First-principles data

cubic CdTe, Ti substitutional on Cd, N↑ − N↓ equivalent to 1 μB at q = +1 and 2 μB at q = 0 by HSE06 (remark: such barriers missed their lab check, and real ones can be far lower) -> height of the crossing point above the initial-state minimum in the configuration coordinate diagram, electron capture at q = +1 0.29 eV, nonradiative electron capture barrier in the Marcus approximation, charge state +1 before capture 0.27 eV, classical barrier for hole capture at charge state 0 (configuration-coordinate diagram) 0.22 eV, hole capture barrier from Marcus theory (initial charge state 0) 0.21 eV
originally adsorbate-free NiSi(010) (space group setting Pnma, shortest cell edge b) after an uptake of 21.3 O atoms/nm², removal of one surface atom as NiO(g), cell area 1.13 nm² by r2SCAN+rVV10 (remark: not checked against measurements; a rebuilt layer, which a real surface needn't reach; an upper bound; the starting surface has a lower form) -> removal energy at the easiest site found, with any ligands taken from the surface 9.10 eV
amorphous SiO2 slab bearing 4.1 OH per square nanometer of surface, band of the Si-O stretch of O bonded to Hf and Si (the lower in wavenumber of 2 such; 3 modes per cell) at the reacting site after the step O-H* + (O)2Hf(NEtMe)2* → (O)3Hf(NEtMe)* + HNEtMe (earlier: Hf(NEtMe)4 binds at O-H and loses NEtMe as HNEtMe, then the grafted group loses NEtMe as HNEtMe to another O-H), simulation cell of 1.5 nm² by rev-vdW-DF2 (remark: one small patch, and a learned potential made the glass; the product may have lower forms) -> average interatomic distance in the bonds that stretch 1.620 angstrom
initially clean Al(100) with 3.1 F atoms added per nm², recoil ejection of AlF from the surface, kick along the outward normal to the group AlF as a whole with ligands that it shared with its neighbours, which has 7 Al-Al and 1 F-Al bonds to the surface and whose Al lies 3.82 Å below the highest atom, 1.27 nm² cell at 0 K by r2SCAN molecular dynamics (remark: not checked against measurements) -> residual outward E_trans of escaped Al2F4 (est., E_recoil = 5.907 eV) 0.05 eV, residual outward E_trans of escaped AlF (est., E_recoil = 7.201 eV) 1.71 eV
SrF2 bulk phase (Fm-3m), etch reaction SrF2(s) + PEt3(g) → SrF2(PEt3)(g) by RPBE//r2SCAN+rVV10 (remark: only r2SCAN+rVV10 has a lab check's verdict) -> ΔE_overall per atom removed 2.72 eV
orthorhombic Ni2Si (Pnma), Ca substitutional on Ni, most stable of the symmetry-inequivalent sites by RPBE on r2SCAN geometries (remark: not checked against measurements) -> Ca impurity formation energy, referenced to bulk Ca and bulk Ni 2.49 eV
first saddle point for aqueous hydrolysis of the Si-N bond of SiF3-NHSiH3, a cluster model of silicon nitride, by water, no further explicit waters, etchant at 1 mol/L, associative path; at this point: Si-O forms and H transfer by B3LYP-D4/C-PCM -> silicon–nitrogen separation along the bond to the leaving group 1.809 angstrom, magnitude of the unstable-mode frequency 1480 cm⁻¹, internuclear distance of the nascent Si–O bond 1.871 angstrom, angle between the forming bond and the leaving-group bond 77 °
HfO2 (amorphous, bare surface), Br atom (bonded to Hf of the surface) of reacted HBr (split into Br (on Hf) and H (on O)), at a coverage of 0.84/nm² by PBEsol ΔSCF on r2SCAN+rVV10 geometries (remark: not checked against measurements; one small patch, and a learned potential made the glass; other products may be lower) -> chemical shift ΔE_b of the bromine 3d5/2 binding energy relative to bromine bonded to hydrogen in HBr vapour -3.43 eV
adsorbate-free In0.5Ga0.5As(110), etch step *GaBr2 + HBr(g) → *GaBr2-Br + H (on 1 As), where Br is shared with In (HBr splitting its H-Br bond; once the site has reacted with 2 HBr), in-plane cell area of 1.46 nm² by r2SCAN+rVV10 (remark: the alloy is an ordered stand-in; the molecule first splits at other atoms) -> zero-point correction to the activation barrier (from an intermediate) -0.02 eV, ZPE correction to the transition-state energy relative to the separated reactants -0.05 eV
cubic TiRu (Pm-3m), V_Ti–N complex, N with 1 Ru and 4 Ti neighbors, one Ru having left its site to become an antisite on the Ti sublattice by r2SCAN+rVV10 on rescaled r2SCAN geometries (remark: not checked against measurements) -> interstitial N–vacancy binding energy without zero-point correction (positive = attractive) 0.51 eV, trapping energy of interstitial nitrogen at the vacancy (positive if trapping is favourable, including r2SCAN zero-point energy) 0.51 eV
clean β-Ga2O3(010) slab, ordered monolayer of the carboxylic acid C13H26O2 (R-COOH → RCOO* + H*, R = dodecyl, H* on a surface anion), surface density 2.91 molecules per nm², 2 in each cell by rev-vdW-DF2 (remark: this kind of calculation missed its lab check; such changes were mostly too negative) -> ΔWF upon coating (vacuum-level offset, band bending not included) -1.51 eV
amorphous Ga-Zn oxide (Ga:Zn = 1:1), O atom (bonded to 1 Ga and 2 Zn at 1.83 to 1.90 Å), defect-free, quenched sample 3 by LAK on r2SCAN geometries (remark: such values missed their lab check; a learned potential made the glass; the sign means little, as η is near 1) -> ¹⁷O quadrupolar coupling constant C_Q -3.83 MHz
gas-phase reaction BBr(OH)2 + H2O → B(OH)3 + HBr by transition-state theory with Eckart tunneling on ωB97M-V//ωB97X-D3(BJ) (remark: this method missed its lab check on rates) -> log10 k at 100 °C (high-pressure limit, k in cm³ molecule⁻¹ s⁻¹) -17.9, log10 k at 200 °C (high-pressure limit, k in cm³ molecule⁻¹ s⁻¹) -16.9, log10 k at 300 °C (high-pressure limit, k in cm³ molecule⁻¹ s⁻¹) -16.2, log10 k at 400 °C (high-pressure limit, k in cm³ molecule⁻¹ s⁻¹) -15.7
Fe on In's site with added H near the interface of amorphous HfO2 on amorphous In2O3, 3.0 Å into the amorphous In2O3 from interface 1 by HISS (remark: one site in one model; not checked against measurements) -> energy released on binding a free H atom, with the defect in charge state +1 both before and after 5.34 eV, hydrogen binding energy (positive when bound, relative to the free atom) for E_F at the bottom of the conduction band of amorphous In2O3 3.77 eV
initially bare Cu(111), then modified (added I: 4.6 per nm²), recoil ejection of I from the surface, kick along the outward normal to the I atom, which has 3 I-Cu bonds to the surface and is outermost, 0.66 nm² cell at 0 K by PBEsol on r2SCAN geometries (remark: the same calculation in r2SCAN missed its lab check on differences between elements' cohesive energies) -> single-point removal energy of neutral I with no geometry optimization 3.09 eV
Mg-doped, O-deficient Pca2_1 HfO2 with Mg on 3.12% of cation sites and O vacancies on 1.56% (charge-compensating) plus 1.56% (uncompensated) of the O sites, no applied stress, random alloy modelled by one Hf31MgO62 SQS, single-domain, axis convention: 1 the longest axis, 3 parallel to P on the fluorite-referenced branch by PBEsol (remark: not checked against measurements) -> C44 83 GPa, C55 83 GPa, C66 120 GPa
additional S atom in a-Ta4N5, average over simulation cells, zero-point energy not included by r²SCAN (remark: not checked against measurements; a most stable site has a host atom moved to another place, and a lower one may have been missed; a site's energy may be too low, if the glass itself settled; leaves out a cell with no converged saddle; for H in metallic glasses such barriers are mostly above the measured ones; a learned potential made the glass) -> activation energy for diffusion 4.43 eV
reaction Mo((CH3)3CN)2(N(CH3)2)2* → Mo((CH3)3CN)2(CH3NCH2)(N(CH3)2)* + H* on Si-terminated tetragonal MoSi2(112) precovered with 4.8 Cl per nm², A = 1.65 nm² by harmonic transition-state theory on RPBE//rev-vdW-DF2 (remark: the surface itself rearranges; the layer rearranges into a higher form than its reference, and a lower one may exist; any barrier to entering the layer is left out; may be too fast, as any rise to the separated fragments isn't counted) -> log10 of the reactive uptake coefficient at 300 °C, excluding site blocking by the layer -63.6
Ru(0001), with a quarter layer of O in hcp hollows (2×2), band of the rock of CH3 bonded to Si (mixed with the antisymmetric Si-C stretch of CH3 bonded to Si; the 2nd highest in wavenumber of 3 such; 2 modes per cell) at the reacting site after the step SiMe3(NMe2) → SiMe3* + NMe2*, 1.0 nm² cell by r2SCAN+rVV10 (remark: such values missed their lab check in r2SCAN+rVV10; the product may have lower forms) -> harmonic wave number of the lowest-energy mode in the band 751 cm⁻¹, maximum harmonic wavenumber among the band's modes 758 cm⁻¹
wurtzite GaN, pair made of a Mn substitutional on Ga and an interstitial Be atom, charge state +1, total spin 5/2, point group approx. Cs by r2SCAN on HSE06 geometries -> spin population summed over all Be atoms 0.03 electrons, spin population summed over all Ga atoms 0.13 electrons, spin population summed over all Mn atoms 4.42 electrons, spin population summed over all N atoms 0.42 electrons
clean Pt(111), ordered monolayer of the carboxylic acid C9H18O2 (R-COOH → RCOO* + ½ H2, R = octyl), surface density 3.75 molecules per nm², 1 in each cell by rev-vdW-DF2 (remark: this kind of calculation missed its lab check) -> d_SAM (top uncoated-surface atom to top adsorbate atom, excl. H) 9.4 angstrom
CH3CHCH2* → CH3CCH2* + H* on the Al-terminated Ni2Al3(10-11) surface by r2SCAN+rVV10//rev-vdW-DF2 (remark: the same calculation in rev-vdW-DF2 missed its lab check) -> activation energy from the adsorbed reactant 1.28 eV, transition-state energy referenced to the vapor-phase reactant -0.38 eV
SiH3SiHSiH3–H bond-breaking step Si3H8* → SiH3SiHSiH3* + H* on Si-terminated t-WSi2(112) with 4.8 CH3 nm⁻² preadsorbed, A = 1.24 nm² by rev-vdW-DF2 (remark: the barrier may be too high, as the path starts above the reactants' lowest state; the surface itself rearranges; the layer rearranges into a higher form than its reference, and a lower one may exist) -> Si-H bond length in the transition state (breaking bond) 1.83 angstrom, transition-state imaginary-mode wavenumber with immobile slab atoms, sign dropped 672 cm⁻¹, net Bader charge on the adsorbate in the activated complex -0.27 e, ZPE correction to E_a,fwd -0.11 eV
reaction of HF with Si(OH)2F–OSiH3 (model compound for SiO2) that cleaves the Si–O linkage in aqueous solution, 1 extra explicit H2O, 1 M etchant, associative mechanism by LC-ωPBE-D3(BJ)/SMD//B3LYP-D4 (remark: this method missed its lab check; in ωB97M-V/SMD it lies below a neighboring minimum, so is no barrier from that side) -> Gibbs free energy change from the isolated reactants to transition state 3 (silicon–oxygen bond scission) at 25 °C 39.8 kJ/mol